First-principles data

When the etch step (*O)2SiF2 + HF(g) + HF(g) → (*O)SiF3 + *OH + HF(g) (HF breaking the Si-O back bond, with a second HF as the proton's relay) on amorphous SiO<sub>2</sub> slab with an areal density of 4.1 OH per nm² (at a site where one Si atom starts bonded to F at 1.58, F at 1.58, O at 1.59, O at 1.61 Å, 1.45 nm² cell) is calculated with ωB97M-V//r²SCAN+rVV10 with a CCSD(T) cluster correction (remark: not checked against measurements; one patch of a glass that a learned potential made; one site of one small amorphous model; the reference surface relaxed to a lower form; the surface is metastable, as it has a lower form), the pre-reaction coadsorption energy of both molecules, negative when bound is -0.98 eV, the reaction energy ΔE = E(separated products) − E(separated reactants) is -0.24 eV and the energy of the adsorbed product state with respect to the separated reactants is -0.89 eV.

We ran RPBE//r²SCAN+rVV10 on the etch step (*Ge)(*Si)SiF2 + HF(g) + H2O(g) → (*Si)SiF3 + *GeH + H2O(g) (HF breaking the Si-Ge back bond, with H2O as the proton's relay; once the site has reacted with 1 HF) on (100)-(2×1) Si<sub>0.5</sub>Ge<sub>0.5</sub> with one H on each dimer atom (at a site where one Si atom starts bonded to F at 1.60, F at 1.60, Si at 2.35, Ge at 2.38 Å, 1.22 nm² cell) (remark: not checked against measurements; one random arrangement of the alloy) and found that its pre-reaction coadsorption energy of both molecules, negative when bound is -0.22 eV, its reaction energy ΔE = E(separated products) − E(separated reactants) is -0.52 eV, its energy of the adsorbed product state with respect to the separated reactants is -0.21 eV and its reaction energy of the product desorption step is -0.31 eV.

When the etch step (*Ge)2(*GeH)GeH + H2O(g) + H2O(g) → (*Ge)2(*GeH)Ge(OH) + H2(g) + H2O(g) (H2O replacing H, with a second H2O as the proton's relay) on (2×1)-reconstructed Ge(100) surface with each dimer atom capped by a single H (1.28 nm² cell) is calculated with HSE06-D3(BJ)//r²SCAN+rVV10 with a ωB97M-V cluster correction (remark: not checked against measurements), the ΔE<sub>ads</sub> of the co-adsorbed reactant pair (negative if favorable) is -0.62 eV, the reaction energy ΔE<sub>r</sub> (free reactants → free products) is 0.08 eV, the energy change on forming the adsorbed products from the separated reactants is -0.47 eV and the total desorption energy of the two gaseous products is 0.55 eV.

When the etch step *Hf + *NH2 + HF(g) + H2O(g) → *Hf-F + H2O(g) + NH3(g) (HF turning NH2 into NH3, with H2O as the proton's relay) on aminated m-HfO<sub>2</sub>(001) (3.8 bridging NH<sub>2</sub>/nm², 3.8 bridging OH/nm²) (1.06 nm² cell) is calculated with HSE06-D3(BJ)//r²SCAN+rVV10 (remark: not checked against measurements; the surface is metastable, as it has a lower form), the pre-reaction coadsorption energy of both molecules, negative when bound is -1.04 eV, the reaction energy ΔE = E(separated products) − E(separated reactants) is -0.21 eV, the ΔE (separated reactants → separated products, best site) is -0.94 eV and the energy of the adsorbed product state with respect to the separated reactants is -1.97 eV.

We ran rev-vdW-DF2//r²SCAN+rVV10 on the etch step (*N)2(*NH)SiBr + HF(g) + H2O(g) → (*N)2(*NH)SiF + HBr(g) + H2O(g) (HF replacing Br, with H2O as the proton's relay) on β-Si<sub>3</sub>N<sub>4</sub>(0001) with NH<sub>2</sub> and NH coverages of 6.0 and 6.0 nm⁻² (1.50 nm² cell) (remark: not checked against measurements) and found that its ΔE<sub>ads</sub> of the co-adsorbed reactant pair (negative if favorable) is -1.14 eV, its reaction energy ΔE<sub>r</sub> (free reactants → free products) is -0.49 eV, its energy change on forming the adsorbed products from the separated reactants is -1.24 eV and its total desorption energy of the two gaseous products is 0.75 eV.

When the etch step (*Si)SiH3 + HF(g) + H2O(g) → *SiH + H2O(g) + SiH3F(g) (HF breaking the last Si-Si back bond, with H2O as the proton's relay) on Si(111) surface with each topmost Si atom bonded to one H atom (1.15 nm² cell) is calculated with RPBE//r²SCAN+rVV10 (remark: not checked against measurements), the ΔE<sub>ads</sub> of the co-adsorbed reactant pair (negative if favorable) is -0.25 eV, the reaction energy ΔE<sub>r</sub> (free reactants → free products) is -1.04 eV, the energy change on forming the adsorbed products from the separated reactants is -0.90 eV and the total desorption energy of the two gaseous products is -0.13 eV.

When the etch step *GaF2 + *N + HF(g) + HF(g) → *GaF2-F + *N-H + HF(g) (HF splitting its H-F bond over GaF2 and N, with a second HF as the proton's relay) on GaN(0001), with three F for every four top Ga atoms (1.05 nm² cell) is calculated with RPBE//r²SCAN+rVV10 (remark: not checked against measurements; the polar slab has an unscreened field), the pre-reaction coadsorption energy of both molecules, negative when bound is -1.09 eV.

When the etch step *Zr + *OH + HF(g) + HF(g) → *Zr-F + HF(g) + H2O(g) (HF turning OH into H2O, with a second HF as the proton's relay) on hydroxylated monoclinic ZrO<sub>2</sub>(-111), with 4.5 bridging OH per nm² (1.33 nm² cell) is calculated with rev-vdW-DF2//r²SCAN+rVV10 (remark: not checked against measurements), the pre-reaction coadsorption energy of both molecules, negative when bound is -1.71 eV, the reaction energy ΔE = E(separated products) − E(separated reactants) is -0.51 eV, the energy of the adsorbed product state with respect to the separated reactants is -2.28 eV and the total desorption energy of both gaseous products is 1.77 eV.